Calculated properties

## V_O filled by one H in amorphous In-Si-O, In:Si = 14:1, averaged across sites
HSE06 (relaxed in HSE06) results
remark: a learned potential made the glass; not checked against measurements; only 6 of 12 sites gave a value
reaction energy per H atom for vacancy filling by H2 gas (negative if favourable), vacancy charge 0 empty and +1 filled, EF at the conduction band minimum: -0.52 eV

## bare (110) facet of InP, band of the antisymmetric C-H stretch of CH3 bonded to N (the higher in wavenumber of 2 such; 2 modes per cell) at the reacting site after the step SiMe3(NMe2) → SiMe3* + NMe2*, 1.5 nm² per periodic cell
rev-vdW-DF2 results
remark: the product may have lower forms
d_avg of the bonds involved in the stretching mode: 1.105 Å

## hydroxylated α-cristobalite SiO2(101) (single silanols, 4.9 OH/nm²), C atom (in a molecule with no bond to the surface; bonded to 2 H, O and C; one of 2 alike) of intact adsorbed SiHMe(OEt)2, surface coverage 0.61 nm⁻²
r²SCAN ΔSCF on r²SCAN+rVV10 geometries results
remark: its lab check passed, but had no case like this
C 1s binding energy (referenced to the vacuum level of the adsorbate-free surface, calibrated to one measured line): 292.37 eV

## Zr diffusion along the coincidence interface of Cu(001) with TiN(001), lattices matched 13:9 by surface cells, in-plane rotation 33.7°, TiN lattice strained to fit by 1.5% and 1.5%
DFT-PBEsol results
remark: the same calculation in r2SCAN missed its lab check; an idealized interface
solute segregation energy from the preferred site in bulk copper (negative for binding): -1.43 eV

## reactant complex of the gas-phase protolysis Ru(Me-amd)2(CO)2 + HN(CH3)2 → Ru(N(CH3)2)(Me-amd)(CO)2 + HMe-amd, singlet; HMe-amd: N,N'-dimethylacetamidine, Me-amd: N,N'-dimethylacetamidinate
PW6B95-D3(BJ)//ωB97X-D3(BJ) results
remark: not checked against measurements
enthalpy minus the summed enthalpies of the isolated reactants, all at 298 K: -35.2 kJ/mol

## diffusion of the pair of substitutional S and a vacancy on Al sites along the Σ3 (112)[1-10] symmetric tilt grain boundary in CsCl-type IrAl
RPBE results
remark: not checked against measurements
ΔEm ([1-10]): 2.59 eV
ΔEm ([11-1]): 3.37 eV
excess migration barrier over bulk for the easiest direction: 0.70 eV
migration barrier in the easiest direction minus the bulk's, plus the segregation energy: -0.19 eV

## freestanding (-201)-oriented film of θ-phase Al2O3 (C2/m, 4 cation layers thick), indexed with a = 11.8 Å, b = 2.9 Å, c = 5.6 Å, no adsorbates
one-shot HSE06 on r²SCAN+rVV10 orbitals and geometries results
remark: this method missed its lab check; the k-mesh can miss a band edge
IE from the bulk valence band edge (two-face mean): 8.73 eV

## a shorted capacitor of polar (Pca21) Hf0.5Zr0.5O2 (111) between Pt(111) electrodes, 6 cation planes thick, ordered alloy, fcc Pt strained to fit the film, abrupt single-domain model, polarization counted from cubic fluorite, polarized from bottom to top, with one O vacancy just under cation plane 3 from the bottom (by its place in the cubic fluorite), on a site that is fourfold in the bulk, one per 45 Å², neutral cell
r²SCAN+rVV10 results
remark: not checked against measurements; an electrode reconstructed
defect-induced Bader electron gain of the bottom electrode's own atoms: 1.00
electron donation from the defect to the top electrode (TE) atoms by Bader partitioning: -0.06

## non-crystalline In-Ga oxide of metal composition In:Ga = 1:5, Ga atom (bonded to 4 O; 3.15 Å from the defect) at an O vacancy (charge +2; the missing O was bonded to 1 In and 2 Ga; nearest metals Ga at 2.1 Å, Ga at 2.3 Å, In at 2.4 Å, Ga at 3.1 Å and Ga at 3.2 Å)
DFT-r2SCAN results
remark: not checked against measurements; a learned potential made the glass; includes a lasting rearrangement of the glass; without the cell's charged background, about 0.2 eV higher per unit of positive charge; with the core hole its sign may differ
initial-state Ga 1s core-level shift (CLS) from the mean Ga binding energy in the defect-free film: -0.43 eV
Ga 1s binding energy shift without final-state effects, relative to the same atom in the absence of the defect: -0.14 eV

## uncharged aqueous species [Hf(C6H8N3O2)(OH)3(H2O)], capped octahedral, singlet, ligand bound by 1 amine N, 1 carboxyl O and 1 ring N, protonated at ring N; ligand, in any protonation state: L-histidinate
B3LYP-D4/C-PCM with 12 explicit outer waters results
average bond distance between Hf and the carboxyl O of the ligand: 2.225 Å
mean Hf–N_ring bond distance: 2.371 Å
mean length of the Hf–N bonds to the ligand's amine donors: 2.371 Å
average Hf–OH bond length: 2.065 Å
mean Hf–O(aqua) distance: 2.338 Å
nHB donated to outer-shell waters: 4

## O vacancy near the monoclinic-ZrO2(001)/amorphous-SiO2 interface, site in the amorphous SiO2 film, 1.9 Å off interface 2, CN = 2 (Si)
HISS results
remark: one site in one model; not converged with the cell's size; the same calculation in HSE06 missed its lab check
ε(+2/0) − E_VBM (monoclinic ZrO2): 3.42 eV

## Cu(110) (clean surface), Si atom (in SiH3; bonded to 3 H, and to 5 Cu of the surface) of the adsorbed product of the step SiH4 → SiH3* + H*, surface coverage 0.93 nm⁻²
PBEsol ΔSCF on r²SCAN+rVV10 geometries results
remark: not checked against measurements; the product may have lower forms
Si 2p3/2 BE shift from Si with 4 bonded H neighbors in SiH4 vapor (WF of the adsorbate-free surface added): -2.45 eV

## bare (111) face of Ir, recoil ejection of Ir from the surface, primary knock-on atom: outermost Ir with 9 Ir–Ir bonds to the surface, 9.783 eV along the outward normal, 0.76 nm² simulation cell, 0 K, one trajectory
r²SCAN molecular dynamics results
sphere-integrated magnetic moment on the Ir after 190.19 fs: 2.51 μ_B
sphere-integrated magnetic moment on the Ir after 250.19 fs: 2.45 μ_B

## MoO3 model cluster MoO2(OH)-OMoO2OH at the third transition state of its molybdenum–oxygen bond cleavage by H3PO4 in aqueous medium, no further explicit waters, etchant at 1 mol/L, a path on which the metal first binds the new group; at this point: Mo-O breaks
ωB97M-V/SMD//B3LYP-D4 results
IAO charge on the central Mo atom: 1.96 e
leaving-oxygen IAO charge: -0.79 e

## a single Cu adatom on W(110) with Zn in a quarter of its top layer
transition-state theory on r²SCAN+rVV10 results
remark: not checked against measurements; the added element's arrangement is assumed; the prefactor is assumed, and may be tenfold off
site-exchange rate per path with a top-layer atom, 25 °C: 15 s⁻¹
site-exchange rate per path with a top-layer atom, 100 °C: 4100 s⁻¹
site-exchange rate per path with a top-layer atom, 250 °C: 2.6e+06 s⁻¹
site-exchange rate per path with a top-layer atom, 400 °C: 1e+08 s⁻¹

## the reaction Al(EtCp)I* → AlI* + (EtCp)* on Al-terminated NiAl(100)
RPBE//rev-vdW-DF2 results
remark: an adsorbate's ring lies on the surface, and has nearly left its metal; the barrier may be far too high, as the path may not begin at the reactant's lowest pose
activation energy from the adsorbed reactant: 0.23 eV